We ran r²SCAN on a (102)-oriented surface of chalcopyrite CuAlS₂ and found that its surface energy σ is 0.71 J/m2.